First-principles data

ωB97X-D3(BJ) gives gaseous SiH3(NC4H8)⁺ (doublet, cation of: (pyrrolidino)silane) a Si-H distance (center to ligand) of 1.477 Å, a Si-N distance of 1.828 Å, a smallest H-Si-H angle of 114 degrees, a largest H-Si-H angle of 115 degrees, a smallest H-Si-N angle of 103 degrees and a largest H-Si-N angle of 105 degrees.